Calculated properties

Calculations on a neutral Rh vacancy in V6RhGa (Pm-3) (32-atom cell) with r²SCAN+SOC yield a density of states N(E) averaged over approximately EF ± 0.4 eV of 1.104 states/eV per atom.
With HSE06, we obtain for neutral Au on the Bi site (Au_Bi) in AuAgBiSe3 (No. 11) (24-atom cell, chemical potentials of the pure elements) (remark: doubtful: it includes the strain energy of another functional's geometry) a ΔEf of 1.5 eV.
With WC, we obtain for TiMo5PtAl (Pmm2) a computed band gap of 0.0 eV.
With vdW-DF2, we obtain for a nanosheet of InSiTe3 (No. 162) (layer count 2) a computed minimum direct energy gap of 0.393 eV.
With MS0, we obtain for an Al-for-Si substitution (Al_Si) in YPt2Si (No. 62) (1-in-8 replacement) (remark: doubtful: it includes the strain energy of another functional's geometry) a substitution energy of -0.3 eV.
With HSE06, we obtain for a W-for-Mo substitution (W_Mo) (next to 7 Mo, 6 Nb and 1 V) in NbVMo3 (No. 15) (1-in-18 replacement) (remark: doubtful: it includes the strain energy of another functional's geometry) a substitution energy of 0.0 eV.
Calculations on Nb substituting for Ta in TaMnPt2 (P4/mmm) (1 in 8) with PBEsol yield a substitution energy of 0.1 eV.
With MACE-MPA-0 (machine-learned potential), we obtain for a Nb-for-Zr substitution (Nb_Zr) in Zr2Co3Si4 (No. 14) (1-in-8 replacement) a substitution energy of 0.7 eV.
Calculations on a (110) film of RbScO2 (about 10 Å thick (on the ordered crystal's own axes), with Cs for the outermost Rb) with r2SCAN yield a valence band maximum below the vacuum level of 4.2 eV.
With PBEsol, we obtain for Ti2Ta2C3 (No. 12) an atomic volume of 12 A^3/atom.
Calculations on a (110) slab of Fr3Bi (around 10 Å in thickness) with HSE06 yield a computed band gap of 0.0 eV.
With HISS, we obtain for the (100) facet of ordered Cd0.6Zn0.4S0.4Te0.6 (No. 44) (film thickness 4.3 Å) (remark: doubtful: it includes the strain energy of another functional's geometry) an E_surf of 0.3 J/m2.
With optPBE-vdW, we obtain for wurtzite indium monoantimonide (No. 186) a computed E_gap (HOMO-LUMO) of 0.000 eV.
With HSE06, we obtain for the (110) facet of Au4Ag3Al (No. 123) (film thickness 8.4 Å) (remark: doubtful: it includes the strain energy of another functional's geometry) an E_surf of 0.9 J/m2.
Calculations on the (100) surface of LiCdPSe4 (I-4) (12.4 Å film) with LDA yield a computed band gap of 2.0 eV.
Calculations on the (100) surface of Cd2HgSSe2 (I-4m2) (6.4 Å film) with LDA yield a valence band maximum below the vacuum level of 5.7 eV.
With r2SCAN, we obtain for the (11-20) facet of ordered Hf0.5Zr0.5N (No. 187) (film thickness 6.3 Å) a computed band gap of 0.0 eV.
With optB88-vdW, we obtain for a F-for-S substitution (F_S) in dihafnium sulfide (Hf2S) (No. 194) (1-in-8 replacement) a density of states N(E) averaged over approximately EF ± 0.4 eV of 0.557 states/eV per atom.
Calculations on VS3 (No. 2) with rev-vdW-DF2 yield a formation energy of -0.8 eV atom⁻¹.
With HSEsol, we obtain for neutral Au on the Pt site (Au_Pt) in Pt2PdAu9 (No. 123) (24-atom simulation cell) a density of states N(E) averaged over approximately EF ± 0.4 eV of 0.255 states/eV per atom.
With HSE06+D3(BJ), we obtain for neutral W on the Mo site (W_Mo) (site 2 of 2) in WTiMo2S8 (No. 156) (36-atom simulation cell) a density of states N(E) averaged over approximately EF ± 0.4 eV of 0.095 states/eV per atom.
Calculations on a Bi-for-Ge substitution (Bi_Ge) (4-fold site) in trigermanium tetranitride (Ge3N4) (No. 141) (1-in-12 replacement) with HSE06 (remark: doubtful: it includes the strain energy of another functional's geometry) yield a substitution energy of 4.5 eV.
Calculations on the (110) facet of lutetium digermanate (Lu2Ge2O7) (No. 12) (film thickness 10.7 Å) with HSE06 yield an E_surf of 1.0 J/m2.
Calculations on Hf5ZrCO2 (No. 8) with SevenNet-0 (machine-learned potential) yield an atomic volume of 16 A^3/atom.
With BEEF-vdW, we obtain for a (100) film of Au2InSn (about 8 Å thick ({11-20} on the underlying hexagonal axes)) (remark: doubtful) a density of states N(E) averaged over approximately EF ± 0.2 eV of 0.464 states/eV per atom.
Calculations on a neutral Pt vacancy in Ti3Pt2PdZn2Al (Amm2) (27-atom cell) with r2SCAN yield a mean outward displacement of first-shell atoms from the defect site of -0.056 Å and a displacement d_max of the most displaced host atom of 0.125 Å.
Calculations on BaCuAs (No. 187) with HSE06 yield an atomic volume of 25 A^3/atom.
With r2SCAN, we obtain for Zn substituting for Al in Pd3Al (P4/mbm) (1 in 8) a density of states N(E) averaged over approximately EF ± 0.4 eV of 0.591 states/eV per atom.
Calculations on SnGe3 (R-3m) with LAK yield a density of states N(E) averaged over approximately EF ± 0.4 eV of 0.055 states/eV per atom.
With PBEsol+DMFT, we obtain for Pd substituting for In in In2S3 (R-3c) (1 in 12) a largest paramagnetic-state d-shell local moment at long times of 0.251 μB and a largest instantaneous d-shell magnetic moment of 0.940 μB.
With r²SCAN+rVV10+SOC, we obtain for a Zn-for-Mg substitution (Zn_Mg) in BaCa2Mg2Sn2 (No. 166) (1-in-8 replacement) a density of states N(E) averaged over approximately EF ± 0.4 eV of 0.205 states/eV per atom.
With r2SCAN, we obtain for a neutral vacant Cu site (Va_Cu) in HfPd5Cu2 (No. 12) (32-atom simulation cell) a mean outward displacement of first-shell atoms from the defect site of -0.021 Å and a displacement d_max of the most displaced host atom of 0.050 Å.